DFT results

When Re replacing Al (Re_Al) in ordered In0.5Al0.5P (P-4m2) is calculated with HSE, the Re–P nearest-neighbour bond length for charge +2 is 2.30 Å, the Δr(Re) from the lattice site, q = +2 is 0.01 Å, the Re–P nearest-neighbour bond length for charge +1 is 2.31 Å, the Δr(Re) from the lattice site, q = +1 is 0.01 Å, the Re–P nearest-neighbour bond length for charge 0 is 2.31 Å and the Δr(Re) from the lattice site, q = 0 is 0.01 Å.
We ran ωB97M-V/SMD//B3LYP-D4 on the second transition state in the aqueous cleavage of the Si-Si bond of SiH(OSiH3)2-SiH3 (a cluster model of silicon's native oxide) by NH2O⁻ (3 further explicit waters, etchant at 1 mol/L, associative path; at this point: Si-Si breaks) and found that its Wiberg bond index of the Si–Si bond to the leaving group is 0.26, its charge of the central Si in Knizia's intrinsic atomic orbital scheme is 1.56 e and its IAO charge on the leaving Si is -0.20 e.
When the first transition state in the aqueous cleavage of the Si-N bond of SiF3-NHSiH3 (a cluster model of silicon nitride) by acid hydrolysis with H3O⁺ (4 further explicit waters, etchant at 1 mol/L, associative path; at this point: Si-O forms) is calculated with ωB97M-V/SMD//B3LYP-D4, the bond order (Wiberg) of the Si–N linkage to the departing fragment is 0.84, the charge of the central Si in Knizia's intrinsic atomic orbital scheme is 2.01 e, the IAO charge on the leaving N is -1.19 e and the Wiberg bond order of the Si–O bond being formed is 0.23.
When acetic acid adsorbed on amorphous Ta2O5 with 4.7 OH per nm² (adsorbed without dissociation, 0.79/nm²) is calculated with r2SCAN+rVV10 (remark: one small patch, and a learned potential made the glass; the surface is metastable, as it has a lower form; at best metastable, as a reacted form is lower in r2SCAN+rVV10), the energy cost of deforming the surface to its adsorbed geometry is 0.36 eV, the deformation energy of the adsorbate is 0.12 eV, the interaction term of the adsorption energy, with adsorbate and surface in their deformed geometries is -1.78 eV and the non-local dispersion part of the adsorption energy is -0.34 eV.
When a Ga atom (bonded to 4 O; to 5 O without the defect; 2.01 Å from the defect) at an O vacancy (charge +2; the missing O was bonded to 1 In and 2 Ga; nearest metals In at 1.9 Å, Ga at 2.0 Å, Ga at 2.6 Å, Ga at 2.7 Å and In at 3.3 Å) in amorphous In-Ga-O with In:Ga = 1:5 is calculated with r²SCAN (remark: such values missed their lab check; a learned potential made the glass; includes a lasting rearrangement of the glass), the ⁷¹Ga quadrupole coupling C_Q (eQV_zz/h) is -9.1 MHz and the EFG asymmetry parameter η is 0.68.
When a three-N-backbonded Ga dangling bond plus OH near the interface between SiO2 and the polar faces of GaN (0.6 Å deep in GaN, interface 1, Ga-face (0001) GaN/SiO2) is calculated with HSE (remark: one site in one model; the passivant also bonds to other atoms), the total spin magnetization in charge state 0 is 0.00 Bohr magnetons.
When Be and Zr co-doped wurtzite GaN (4.17% and 4.17% of cation sites, respectively) (zero stress, single Ga44Be2Zr2N48 SQS, homogeneous polarization switching via the nonpolar h-BN-like phase) is calculated with HSE06 on r2SCAN+rVV10 geometries (remark: not checked against measurements), the activation barrier for ferroelectric switching is 427.7 meV per formula unit.
We ran HSE06 on r2SCAN geometries on BAs (F-43m) with S on 1.56% of the As sites (5.7×10²⁰ cm⁻³) (periodic array of neutral dopants, at the undoped r2SCAN lattice, no spin-orbit coupling) (remark: not checked against measurements) and found that its number of conduction electrons per impurity atom is 1 and its calculated band gap of the pristine host is 1.821 eV.
We ran r²SCAN on a Zn–vacancy defect pair (Zn_In–v_In) in bixbyite diindium trioxide (Ia-3) (6-fold O-coordinated In site (mean distance 2.18 Å) and 6-fold O-coordinated In site (mean distance 2.19 Å), total magnetic moment 0 μB for q = -2 and 1 μB for q = -3, metastable configuration for q = -2) (remark: one charge is never the lowest (negative U); the pair isn't bound at some charges; this method missed its lab check) and found that its triple acceptor level (3-/2-) above Ev is 1.37 eV and its triple acceptor level (3-/2-) below Ec is 0.30 eV.
When AlAs (space group F-43m) doped with Si to 1.4×10²¹ cm⁻³ (6.25% substitution of Al) (periodically repeated neutral dopants, lattice constants fixed at the undoped r2SCAN values, no SOC) is calculated with TASK on r2SCAN geometries (remark: not checked against measurements), the rigid-band Fermi level above the CBM of the pristine host at the same electron density is 0.521 eV and the N(EF) of the undoped host with rigid bands filled to the same electron concentration is 4.7e+21 per eV per cm³.
When an ordered monolayer of the carboxylic acid C5H10O2 (R-COOH → RCOO* + H*, R = butyl, H* on a surface anion) on bare GaN(10-10) is calculated with BEEF-vdW on rev-vdW-DF2 geometries (remark: this kind of calculation missed its lab check), the coverage Γ of lowest E per molecule (tested at 2.43, 3.04 and 4.06) is 2.43 molecules/nm².
We ran rev-vdW-DF2 on the band of the Hf-N stretch of N bonded to two C and Hf (mixed with the rock of CH3 bonded to C; the higher in wavenumber of 2 such; one mode per cell) at the reacting site before the step O-H* + (O)2Hf(NEtMe)2* → (O)3Hf(NEtMe)* + HNEtMe (earlier: Hf(NEtMe)4 binds at O-H and loses NEtMe as HNEtMe, then the grafted group loses NEtMe as HNEtMe to another O-H) on amorphous SiO2 surface carrying 4.1 × 10¹⁴ OH/cm² (in-plane cell area of 1.5 nm²) (remark: such values missed their lab check in r2SCAN+rVV10; one small patch, and a learned potential made the glass) and found that its harmonic wavenumber is 565 cm⁻¹.
When an O atom (neighbours Ga at 1.90 Å (which has 4 O), Ga at 1.94 Å (4 O), Ga at 2.03 Å (6 O), In at 2.38 Å (6 O); 3.9 Å from the defect) at an O vacancy (charge +2; the missing O was bonded to 3 Ga; nearest metals Ga at 2.2 Å, Ga at 2.2 Å, Ga at 2.8 Å, Ga at 2.9 Å and Ga at 3.5 Å) in amorphous In-Ga oxide (In:Ga = 1:1) is calculated with r2SCAN with half a core hole (remark: such values missed their lab check; a learned potential made the glass), the E_onset(with defect) − E_onset(without defect) for the same atom's O K-edge absorption is 0.38 eV and the O K-edge XANES centroid shift (same atom, with defect minus without) is -0.19 eV.
We ran TASK on r2SCAN+rVV10 geometries on a short-circuited SrRuO3/PbTiO3/SrRuO3 (001) capacitor with a tetragonal P4mm film and RuO2-terminated electrodes (PbO-terminated, 17 cation planes, SrRuO3 cubic perovskite electrodes strained to the film, abrupt single domain, full Ca substitution in the top terminal plane, P toward the bottom interface) (remark: the same calculation in HSE06 missed its lab check; sensitive to spin; a band edge is near the Fermi level in r2SCAN+rVV10, so carriers may spill into the film) and found that its n-type Schottky barrier with polarisation pointing away from the interface is 1.80 eV, its EC − EF at the interface that the polarisation points towards is 0.23 eV, its depth of the valence-band maximum below the electrode Fermi level (P away from the interface) is 0.67 eV and its EF − EV at the interface that the polarisation points towards is 2.25 eV.
When Si substituting for C close to the interface between SiO2 and 4H-SiC(1-100) (on the 4H-SiC side, 5.6 Å from interface 1, site with 4 Si nearest neighbors) is calculated with HSE (remark: one site in one model; one charge is only metastable; this method missed its lab check), the thermodynamic transition level ε(+2/+1) relative to the 4H-SiC valence band maximum is -0.07 eV, the +2/+1 transition level below the CBM of 4H-SiC is 3.21 eV, the (+2/+1) charge transition level above the a-SiO2 VBM is 2.09 eV and the trap level (+2/+1) below EC of a-SiO2 is 5.39 eV.
When an extra Au atom in amorphous Ta2N (relaxed from the largest voids, mean over sites) is calculated with r²SCAN (remark: not checked against measurements; a learned potential made the glass; an estimate, as the glass settled further at some sites), the solution energy relative to bulk Au is 0.60 eV.